Computed values

Task: estimate the r2SCAN result for La2ZnAs4 (P-4m2, #115).
Answer: minimum zinc–arsenic bond distance d_min 2.51 Å, minimum As–As interatomic distance 2.84 Å and minimum lanthanum–arsenic bond distance d_min 3.07 Å

Task: estimate the r2SCAN result for Fe2PtAu (P4/mmm, #123).
Answer: hyperbolic window width 0.00 eV and mean imaginary dielectric constant ε₂ due to interband transitions at wavelengths of 800 to 2500 nm 28

Task: estimate the r2SCAN result for MgIr5Al4 (P4/mmm).
Answer: mean imaginary dielectric constant ε₂ due to interband transitions at wavelengths of 800 to 2500 nm 19

Task: estimate the r2SCAN result for YMgAg4 (C2/m, #12) (remark: metallic, and in good metals electrons carry most of the heat).
Answer: Pugh ratio (K/G) 2.92, longitudinal elastic wave velocity (v_l) 3.86 km/s, shear wave velocity 1.87 km/s, mean acoustic wave velocity 2.10 km/s, θ_D 232 K and minimum lattice thermal conductivity κ_min 0.58 W/mK